Simulation summary

Within HSE06 ΔSCF on r2SCAN+rVV10 geometries, a surface Mg atom (bonded to 5 O, and to F of the adsorbate; level with the adsorbate-free surface's top heavy atom) beside intact adsorbed XeF2 on bare MgO(100) surface (adsorbed at a surface density of 0.71 × 10¹⁴ per cm²) (remark: its lab check passed, but had no case like this; at best metastable, as a reacted form is lower) is found to have a Mg 2p3/2 CLS relative to the substrate component of 0.61 eV.
A Mg atom (bonded to 6 C, and to O of the surface) of intact adsorbed MgCp2 on dried non-crystalline SiO2 with strained, surface-exposed Si and free OH at an areal density of 1.4 nm⁻² (adsorbed at a surface density of 0.69 × 10¹⁴ per cm²) was studied in r2SCAN ΔSCF on r2SCAN+rVV10 geometries (remark: not checked against measurements; one small patch, and a learned potential made the glass; the surface is metastable, as it has a lower form; partly dissociated, with a bond stretched by over 18%; at best metastable, as a reacted form is lower), where its core-level Mg 2p3/2 binding-energy shift relative to Mg bonded to 10 C in gaseous MgCp2 equals 0.62 eV, its initial-state part of the Mg 2p3/2 shift (relative to Mg bonded to 10 C in gaseous MgCp2) equals 1.31 eV and its final-state (screening) part of the Mg 2p3/2 shift (relative to Mg bonded to 10 C in gaseous MgCp2) equals -0.69 eV.